{"formula": "ReTc3", "sg": "Pm-3n", "case": "(110) facet", "xc": "PBEsol", "vacuum work function [eV]": 4.67}
{"formula": "Ru2B3", "sg": "P63/mmc", "case": "(11-28) facet", "xc": "r²SCAN", "vacuum work function [eV]": 4.54}
{"formula": "Y2RhSb", "sg": "Pnma", "case": "(001) surface", "xc": "r²SCAN", "vacuum work function [eV]": 2.96}
{"formula": "Ni2Pd4CuAu", "sg": "P4/mmm", "case": "(201) facet", "xc": "r²SCAN", "vacuum work function [eV]": 4.87}
{"formula": "Nb3Mn3ZnSi2", "sg": "P-62m", "case": "(20-21) facet", "xc": "r²SCAN", "vacuum work function [eV]": 4.29}
{"formula": "Ir2FeAl", "sg": "Fm-3m", "case": "(110) facet", "xc": "r²SCAN", "vacuum work function [eV]": 5.03}
{"formula": "FeCoP", "sg": "P-62m", "case": "(10-10) facet", "xc": "r²SCAN", "vacuum work function [eV]": 4.54}
{"formula": "fluorite-type cobalt disilicide", "case": "(331) facet, nonmagnetic calculation", "experimental value": "CoSi2 (Fm-3m): work function 4.4 eV", "xc": "r²SCAN", "vacuum work function [eV]": 4.97}
{"formula": "TiW", "sg": "Fd-3m", "case": "(110) facet", "xc": "r²SCAN+rVV10", "vacuum work function [eV]": 4.64}
{"formula": "Nb6WBi", "sg": "F4132", "case": "(100) facet", "xc": "r²SCAN", "vacuum work function [eV]": 3.92}
{"formula": "Sr2CoPd6", "sg": "Fm-3m", "case": "(111) facet", "xc": "r²SCAN", "vacuum work function [eV]": 3.76}
{"formula": "NiAs-type chromium(II) selenide", "case": "(11-20) facet", "xc": "r²SCAN+rVV10", "vacuum work function [eV]": 4.42}
{"formula": "YCrCoSi2", "sg": "P4/nmm", "case": "(103) facet", "xc": "r²SCAN", "vacuum work function [eV]": 3.98}
{"formula": "Sc2SbSe", "sg": "Pmmn", "case": "(011) surface", "xc": "r²SCAN", "vacuum work function [eV]": 3.24}
{"formula": "Hf3Zn11", "sg": "Immm", "case": "(100) surface", "xc": "r²SCAN", "vacuum work function [eV]": 4.63}
{"formula": "Ta2OsC", "sg": "P63/mmc", "case": "(10-11) facet", "xc": "r²SCAN", "vacuum work function [eV]": 4.59}
{"formula": "YNi2", "sg": "P63/mmc", "case": "(10-10) facet, nonmagnetic calculation", "xc": "r²SCAN", "vacuum work function [eV]": 3.07}
{"formula": "hexagonal ε-niobium mononitride", "case": "(10-10) facet", "experimental value": "NbN (phase not stated): work function 3.92 eV", "xc": "r²SCAN", "vacuum work function [eV]": 3.42}
{"formula": "MoMnC", "sg": "P4/mmm", "case": "(110) facet", "xc": "r²SCAN", "vacuum work function [eV]": 4.51}
{"formula": "NbNiSi", "sg": "Cmcm", "case": "(011) surface", "xc": "r²SCAN", "vacuum work function [eV]": 4.11}
{"formula": "Sc2Mn3Si", "sg": "C2", "case": "(20-1) surface", "xc": "r²SCAN", "vacuum work function [eV]": 3.29}
{"formula": "MgMnCo3Ge", "sg": "P63mc", "case": "(11-20) facet", "xc": "r²SCAN+rVV10", "vacuum work function [eV]": 3.78}
{"formula": "CoSi (cobalt monosilicide)", "sg": "P21/c", "case": "(12-1) facet, nonmagnetic calculation", "experimental value": "CoSi (P213): work function 4.87 eV (polycrystal)", "xc": "r²SCAN", "vacuum work function [eV]": 4.88}
{"formula": "Ni2Pd2Au", "sg": "P-3m1", "case": "(01-12) facet", "xc": "r²SCAN", "vacuum work function [eV]": 4.90}